Simulation summary

Q: What does PET-OMAD-S (machine-learned potential) give for Ga4Al2AsSb5 in C2?
A: The lowest optical phonon at the zone centre (negative if imaginary) is 54.35 cm⁻¹.

Task: estimate the PET-MAD-S 1.6 (machine-learned potential) result for Al3ZnTi2 in Cmmm, No. 65.
Answer: lowest optical phonon at the zone centre (negative if imaginary) 160.4 cm⁻¹

Task: estimate the GGA-PBEsol result for AlTi5Sb2 in I4/mcm, No. 140.
Answer: lowest optical phonon at the zone centre (negative if imaginary) 79.98 cm⁻¹

Task: estimate the GGA-PBEsol result for Li2Ba2PSb in P-6m2.
Answer: lowest optical phonon at the zone centre (negative if imaginary) 62.99 cm⁻¹

Task: estimate the GGA-PBEsol result for Zr2HfN in R-3m, No. 166.
Answer: lowest optical phonon at the zone centre (negative if imaginary) 59.42 cm⁻¹

Task: estimate the GGA-PBEsol result for AuIr2Si2 in I4/mmm, No. 139.
Answer: lowest optical phonon at the zone centre (negative if imaginary) 93.76 cm⁻¹

Q: What does MACE-MPA-0 (machine-learned potential) give for Y2CoAg in P4/mmm?
A: The lowest optical phonon at the zone centre (negative if imaginary) is 81.11 cm⁻¹.

Task: estimate the GGA-PBEsol result for PdPtMg4Ge2 in P-6m2, No. 187.
Answer: lowest optical phonon at the zone centre (negative if imaginary) 70.32 cm⁻¹

Q: What does GGA-PBEsol give for Y2GaTe in Cmcm?
A: The lowest optical phonon at the zone centre (negative if imaginary) is 53.73 cm⁻¹.

Task: estimate the EAM (force field) result for NiPt2Fe3 in P4/mmm, No. 123.
Answer: lowest optical phonon at the zone centre (negative if imaginary) 69.29 cm⁻¹

Q: What does PET-OMat-S (machine-learned potential) give for CoNi3Cu2 in Pmn21?
A: The lowest optical phonon at the zone centre (negative if imaginary) is 60.03 cm⁻¹.

Q: What does PET-MAD-S 1.6 (machine-learned potential) give for Hf2GaN in P63/mmc?
A: The lowest optical phonon at the zone centre (negative if imaginary) is 57.89 cm⁻¹.

Q: What does GGA-PBEsol give for BaNiSnGe2 in I4mm?
A: The lowest optical phonon at the zone centre (negative if imaginary) is 88.52 cm⁻¹.

Task: estimate the GGA-PBEsol result for HfPt2Cu in I4/mmm.
Answer: lowest optical phonon at the zone centre (negative if imaginary) 116.4 cm⁻¹

Task: estimate the GGA-PBEsol result for Al2NiPtCo2 in P4mm, No. 99.
Answer: lowest optical phonon at the zone centre (negative if imaginary) 115.0 cm⁻¹

Task: estimate the GGA-PBEsol result for Ta2NbAl2 in P4/mbm.
Answer: lowest optical phonon at the zone centre (negative if imaginary) 73.71 cm⁻¹

Q: What does GGA-PBEsol give for NiPt2Mg in I4/mmm, No. 139?
A: The lowest optical phonon at the zone centre (negative if imaginary) is 97.74 cm⁻¹.

Task: estimate the GGA-PBEsol result for lithium orthoniobate (Li3NbO4) in Pmn2_1, No. 31.
Answer: lowest optical phonon at the zone centre (negative if imaginary) 111.6 cm⁻¹

Task: estimate the GGA-PBEsol result for SrCaNb2O6 in I-42m.
Answer: lowest optical phonon at the zone centre (negative if imaginary) -94.50 cm⁻¹

Q: What does MACE-MPA-0 (machine-learned potential) give for Rh5W in P-62m, No. 189?
A: The lowest optical phonon at the zone centre (negative if imaginary) is 106.6 cm⁻¹.

Task: estimate the GGA-PBEsol result for Pd7InSb2As2 in C2/m (remark: doubtful: it relaxed to a cell whose proportions differ from the given one's by over 8%).
Answer: lowest optical phonon at the zone centre (negative if imaginary) 28.58 cm⁻¹

Q: What does PET-OMat-S (machine-learned potential) give for GaZnSr in P6_3/mmc, No. 194 (remark: doubtful: it relaxed to a cell whose proportions differ from the given one's by over 8%)?
A: The lowest optical phonon at the zone centre (negative if imaginary) is 59.14 cm⁻¹.

Task: estimate the PET-OMat-S (machine-learned potential) result for GaAu2BaGe in P4/nmm, No. 129.
Answer: lowest optical phonon at the zone centre (negative if imaginary) 23.43 cm⁻¹

Task: estimate the PET-OMAD-S+D3(BJ) (machine-learned potential) result for ordered Sb2SSe0.5Te1.5 in Cm, No. 8.
Answer: lowest optical phonon at the zone centre (negative if imaginary) 39.55 cm⁻¹